Calculated properties

- Mn13Si3 (P4mm): r²SCAN crystal density 6.61 g/cc, energy above the convex hull of competing phases 60 meV/atom, cohesive energy 3.65 eV atom⁻¹, total density of states (TDOS) at E_F 0.61 per eV per atom
- In5Os(BO3)6 (P-3): r²SCAN E_f -2.15 eV atom⁻¹
- GaO3Si (P-31m, #162): r²SCAN crystal density 4.24 g/cc, energy above the convex hull of competing phases 59 meV/atom, cohesive energy 5.67 eV atom⁻¹
- Lu3Cu3AlSi2 (Cmc21), (312) surface: r²SCAN E_surf 1.43 J m⁻²